DFT results

CaPd$_2$SeO$_6$ (Cmmm, #65)
functional: r²SCAN
density: 5.93 g/cm3
decomposition energy ΔE$_d$ (compound minus competing phases): 257 meV per atom
E$_{coh}$: 4.05 eV/atom
DOS at E$_F$: 0.22 per eV per atom

MgTi$_2$Au (P2$_1$, #4)
functional: r²SCAN
formation enthalpy: -0.33 eV/atom

PdTl(210) (P2$_1$3, #198)
functional: r²SCAN
surface energy: 0.71 J/m²

Cu$_2$NiWS$_5$ (P2$_1$/m, #11)
functional: HSE06+D3
magnetic moment: 0.00 Bohr magnetons per atom